Simulation summary

r2SCAN+rVV10 shifted to the HSE06 gap gives C32H30Cl4N4O4 (P-1) a direct absorption onset at α = 1 μm⁻¹ of 5.03 eV, a computed absorption onset relative to the band gap of 0.30 eV, a direct absorption onset at α = 10 μm⁻¹ of 5.20 eV, a direct contribution to the absorption coefficient at 589 nm of 0.00 per μm and a theoretical maximum power conversion efficiency of a 0.5 μm thick solar cell from direct absorption of 0.0 %. r2SCAN meta-GGA gives Y2AlSiC (P21/m) a modulus of rigidity (G) of 58.2 GPa, a Young's modulus of 144 GPa, a Poisson's ratio (μ) of 0.24, a crystallographic density Dx of 4.15 g/cm³, an inverse volume compressibility of 89.5 GPa and an AU of 0.21.